First-principles data

Crystal & Space group & System & Functional & Remark & Fermi contact term for ⁶⁹Ga [MHz] & Dipolar hyperfine coupling T(⁶⁹Ga) (A∥ = A_iso + 2T) [MHz] \\
\hline
wurtzite GaN & P63mc & Co on Ga's site, charge -1, spin 3/2, about C3v symmetry, nucleus: Ga with 4 N at 1.95 to 1.97 Å, 5.17 Å from the atom with the most spin & DD-PBE0 on HSE06 geometries & the isotropic part lacks core polarization & -0.92 & 0.14 \\
monoclinic InGaZnO4 (IGZO) & P2/m & V(Zn)-Ga(Zn), Ga and Zn ordered in rows, charge 0, spin 1/2, about Cs symmetry, nucleus: Ga with 5 O at 1.88 to 2.05 Å, part of the defect, 4.85 Å from the atom with the most spin & HSE06 & this charge is never the stable one; the isotropic part lacks core polarization & -1.97 & 0.18 \\
zinc-blende gallium arsenide & F-43m & V(Ga)-O(As), charge -1, spin 1/2, about Cs symmetry, nucleus: Ga with 4 As at 2.46 to 2.50 Å, 2.47 Å from the atom with the most spin, mean of 2 alike & r²SCAN on HSE06 geometries & the isotropic part lacks core polarization; in a test radical the isotropic part was over 25% off the all-electron value & 35.2 & 10.6 \\
beta-gallium oxide & - & H(i)-C(O), charge 0, spin 1/2, on the O site with 3 Ga at a mean 1.91 Å, about Cs symmetry, nucleus: Ga with 5 O at 1.94 to 2.08 Å and 1 C at 2.09 Å, 2.09 Å from the atom with the most spin, mean of 2 alike & r²SCAN on HSE06 geometries & this charge is never the stable one; the isotropic part lacks core polarization; in a test radical the isotropic part was over 25% off the all-electron value & 156 & 24.8 \\